Computed values

PET-OMat-S (machine-learned potential) run on In4Al2P3As3 [Pmm2], neutral As-on-In antisite (site 3 of 4), 24-atom cell, from the pure elements finished: ΔEf = 1.47 eV
r2SCAN+rVV10 run on HfCrAl6 [P4/mmm], v_Cr^{×}, 32-atom host supercell, chemical potentials taken from the elemental phases finished: ΔEf = 1.62 eV
r2SCAN run on BPSe4 [I-4], neutral H interstitial, 30-atom cell, from the pure elements finished: ΔEf = 1.02 eV
r2SCAN run on TiSbTe [C2/m], neutral Ti-on-Te antisite, 30-atom cell, from the pure elements finished: ΔEf = 2.66 eV
LDA run on Li2HgSiSe4 [I-42m], Hg_Si^{×}, 32-atom host supercell, chemical potentials taken from the elemental phases (remark: doubtful: it includes the strain energy of another functional's geometry) finished: ΔEf = 2.91 eV
r2SCAN run on Zr3Ti2Pt3 [P6_3/mcm], Zr_i^{×}, 32-atom host supercell, chemical potentials taken from the elemental phases finished: ΔEf = 2.88 eV
HSE06 run on tetragonal GeP, P_i^{×}, in the phosphorus-rich limit, using a cell of 32 atoms (remark: doubtful: it includes the strain energy of another functional's geometry) finished: ΔEf = 2.67 eV
PET-OMAD-S (machine-learned potential) run on Ta2W3MoN6 [P3m1], neutral N vacancy (next to 4 W), 48-atom cell, from the pure elements finished: ΔEf = 1.24 eV
PBEsol run on rock-salt ScN [Fm-3m], neutral Sc vacancy, 32-atom cell, Sc-rich (remark: doubtful: a missing or small moment may come from starting with too little spin, or none) finished: ΔEf = 9.70 eV
PBEsol run on BaGa [P63/mmc], neutral Ga-on-Ba antisite, 24-atom cell, Ba-rich (remark: doubtful) finished: ΔEf = 0.75 eV
PBEsol run on BaAg2GaGe [P4/nmm], v_Ag^{×} (4-fold site), 30-atom host supercell, chemical potentials taken from the elemental phases finished: ΔEf = 1.07 eV
rev-vdW-DF2 run on Pb5SnS5Te [Cm], v_Pb^{×} (site 1 of 5), 36-atom host supercell, chemical potentials taken from the elemental phases (remark: doubtful: it includes the strain energy of another functional's geometry) finished: ΔEf = 2.37 eV
SCAN+rVV10 run on CdZn5S3Se3 [Cm], v_Se^{×} (site 2 of 3), 36-atom host supercell, chemical potentials taken from the elemental phases (remark: doubtful: it includes the strain energy of another functional's geometry) finished: ΔEf = 4.27 eV
PBEsol run on TiNbMoGa [P4mm], Ti_Nb^{×}, 32-atom host supercell, chemical potentials taken from the elemental phases finished: ΔEf = -0.36 eV
vdW-DF3-opt1 run on Rb2CdPb [Cmcm], neutral Rb interstitial, 32-atom cell, from the pure elements (remark: doubtful: it includes the strain energy of another functional's geometry) finished: ΔEf = 0.55 eV
r2SCAN run on CdZn2STe2 [C222], neutral Te-on-Cd antisite, 24-atom cell, from the pure elements finished: ΔEf = 2.34 eV
r2SCAN run on Y3Cu2Al [P4/mmm], neutral Al vacancy, 24-atom cell, from the pure elements finished: ΔEf = 1.66 eV
r2SCAN+D3(BJ)-ATM run on Na2LiRhH6 [P-3m1], neutral Li vacancy, 60-atom cell, from the pure elements finished: ΔEf = 4.38 eV
r2SCAN run on CuGaSi2O6 [R3], Ga_Cu^{×}, 40-atom host supercell, chemical potentials taken from the elemental phases finished: ΔEf = 2.03 eV
mBEEF run on MgZr3 [P4/mmm], v_Zr^{×} (next to 12 Zr), in the magnesium-rich limit, using a cell of 36 atoms (remark: doubtful: it includes the strain energy of another functional's geometry) finished: ΔEf = 2.70 eV
PET-OMat-S (machine-learned potential) run on ScZnIn2 [P4/mmm], neutral B interstitial, 32-atom cell, from the pure elements finished: ΔEf = 1.43 eV
LDA run on ZrTa2AlC2 [P6_3/mmc], H_i^{×}, 48-atom host supercell, chemical potentials taken from the elemental phases (remark: doubtful: it includes the strain energy of another functional's geometry) finished: ΔEf = -0.09 eV
optB86b-vdW run on Ti5TaIr2 [P-4m2], v_Ti^{×} (site 1 of 2), 32-atom host supercell, chemical potentials taken from the elemental phases (remark: doubtful: it includes the strain energy of another functional's geometry) finished: ΔEf = 2.79 eV
PET-OMat-S (machine-learned potential) run on trigonal BaSi2 [P-3m1], neutral C interstitial, 27-atom cell, Si-rich finished: ΔEf = 2.27 eV
PBEsol run on Au4Ag [I4/mmm], neutral Ag-on-Au antisite (next to 4 Ag and 8 Au), 25-atom cell, Ag-rich finished: ΔEf = -0.09 eV
LDA run on Pb2Sn3HgTe6 [P-1], neutral Te vacancy (next to 2 Hg, 1 Pb and 3 Sn), 36-atom cell, from the pure elements finished: ΔEf = 0.86 eV
PBEsol run on Hf4CuSi [P4/mcc], neutral Hf vacancy, 24-atom cell, from the pure elements finished: ΔEf = 3.39 eV
MACE-MPA-0 (machine-learned potential) run on Fe4RhPd4 [I4/mmm], Rh_Pd^{×}, 27-atom host supercell, chemical potentials taken from the elemental phases finished: ΔEf = 0.16 eV
HSE06 run on La2Pd4AgSb3 [P-4m2], neutral Sb vacancy (4-fold site), 30-atom cell, from the pure elements (remark: doubtful: it includes the strain energy of another functional's geometry) finished: ΔEf = 3.31 eV
PET-OMat-S (machine-learned potential) run on Sc3AlN2 [P6_3/mmc], v_N^{×}, 48-atom host supercell, chemical potentials taken from the elemental phases finished: ΔEf = 4.57 eV
r2SCAN run on V2WB6 [P6/mmm], Va_B^{×}, 27-atom host supercell, chemical potentials taken from the elemental phases finished: ΔEf = -0.22 eV
MACE-MPA-0 (machine-learned potential) run on La4Cu3S4O4 [Fmm2], v_Cu^{×} (site 1 of 2), 30-atom host supercell, chemical potentials taken from the elemental phases finished: ΔEf = 0.90 eV